First-principles data

| Crystal | Theory | Remark | Result |
|---|---|---|---|
| single Si atom on free-standing 1L h-BN with a four-atom vacancy of one B plus its three first neighbours | RPBE-D3(0) on r2SCAN+rVV10 geometries | r2SCAN+rVV10 missed the one such barrier measured; bonds of the sheet break open; partly strain, at r2SCAN+rVV10's lattice constant | transition-state energy for permeation relative to the free atom -0.89 eV; saddle-point energy for passage through the sheet, relative to the pristine-sheet adatom -0.23 eV |
| single Nb atom on free-standing monolayer 1H-WSe2 with one Se of the top layer substituted by O | r2SCAN+rVV10 | this method missed its lab check; the highest hop lies on one face, not in the crossing | transition-state energy for penetration relative to the free atom -1.13 eV; energy relative to bulk Nb at the transition state for passing through 5.64 eV; saddle-point energy for permeation through the sheet, relative to an adatom on the pristine sheet 0.57 eV |
| single Br atom on free-standing monolayer h-BN with a four-atom hole (one N and its three neighbours) whose 6 edge atoms are each terminated by one H | HSE06-D3(BJ) on r2SCAN+rVV10 geometries | r2SCAN+rVV10 missed the one such barrier measured; partly strain, at r2SCAN+rVV10's lattice constant | transition-state energy for permeation relative to the free atom 1.33 eV; energy relative to ½ Br2 at the transition state for passing through 2.48 eV; saddle-point energy for passage through the sheet, relative to the pristine-sheet adatom 1.76 eV |
| one N atom interacting with a free-standing 1H-WS2 monolayer containing one V_S on its top face | RPBE-D3(0) on r2SCAN+rVV10 geometries | r2SCAN+rVV10 missed the one such barrier measured; a lower path may be missing; partly strain, at r2SCAN+rVV10's lattice constant | transition-state energy for permeation relative to the free atom 1.12 eV; energy relative to ½ N2 at the transition state for passing through 6.15 eV; saddle-point energy for passage through the sheet, relative to the pristine-sheet adatom 2.36 eV |